We ran HISS on substitutional Cl on the O site in amorphous In-Ga-O (In:Ga = 1:2) (site-averaged value) (remark: a learned potential made the glass; not checked against measurements; some of its traps are shallow in r2SCAN, and may ionise in a larger cell) and found that its (+/-) level's depth below the conduction band minimum is -0.24 eV.